{"formula": "NiAlBO4", "sg": "Pnma", "case": "(010) surface", "xc": "r2SCAN+U", "IP [eV]": 5.34}
{"formula": "SrY2Si3O10", "sg": "P-1", "case": "(010) surface", "xc": "r2SCAN", "IP [eV]": 6.09}
{"formula": "LaSmGaAlO6", "sg": "Pc", "case": "(010) surface", "xc": "r2SCAN", "remark": "4f levels left out", "IP [eV]": 6.13}
{"formula": "Ti3Sn8TaO16", "sg": "C222", "case": "(100) surface", "xc": "r2SCAN+U", "IP [eV]": 3.88}
{"formula": "LiMgSb", "sg": "P6_3mc", "case": "(10-10) surface", "xc": "r2SCAN+rVV10", "IP [eV]": 4.07}
{"formula": "Tl2TiO3", "sg": "P2_1/m", "case": "(110) surface", "xc": "r2SCAN", "IP [eV]": 4.68}
{"formula": "LaAsO4", "sg": "I4_1/amd", "case": "(100) surface", "xc": "r2SCAN", "IP [eV]": 7.43}
{"formula": "dehydroxylated pyrophyllite (Al2Si4O11)", "sg": "P-1", "case": "(001) surface", "xc": "r2SCAN+D4", "IP [eV]": 7.26}